Computed values

Compound; Symmetry; System; Theory; Energy relative to the unstrained cell [meV/atom]; Mean in-plane stress, positive in tension [GPa]
rhombohedral ordered AlP₀.₅As₀.₅; R3m; +1% biaxial strain in the (0001) plane, other dimensions held; PET-MAD-S 1.6 (machine-learned potential); 2.512; 1.785